Within r²SCAN+rVV10, polar orthorhombic (Pca2_1) HfO2, Ca on 3.12% of cation sites, compensating O vacancies on 1.56% of O sites, uncompensated O vacancies on 1.56% of O sites (stress-free, one quasi-random Hf31CaO62 cell) is found to have a mean Z* of Ca of 2.61 e, a mean Z* of Hf of 5.12 e and a mean Z* of O of -2.60 e.